Calculated properties

A Si atom (bonded to 2 Si at 2.36 Å and 1 Ge at 2.47 Å; 2.1 Å from the defect's centre; 0.7 Å into the Si from the interface) at a Ge vacancy (charge -1; spin moment 1 μB; 0.7 Å into the Si0.5Ge0.5 from the interface) in a stack of heteroepitaxial Si<sub>0.5</sub>Ge<sub>0.5</sub> on Si(001) constrained to the substrate's in-plane lattice constant was studied in PBEsol ΔSCF on HSE06 geometries (remark: atoms' shifts narrowly missed their lab check; one small model of the interface; includes a wider rearrangement of the stack; atoms move off their sites; the frozen core made Si's shifts 12% too large in test molecules), where its initial-state part of the Si 2p shift (relative to the same atom without the defect) equals -0.40 eV and its final-state (screening) part of the Si 2p shift (relative to the same atom without the defect) equals -0.37 eV.